## DyYV2O8 [No. 119]
HSE06 results
remark: doubtful: it includes the strain energy of another functional's geometry
mixing energy relative to YVO4 and DyVO4 in the I41/amd structure: -0.454 meV per atom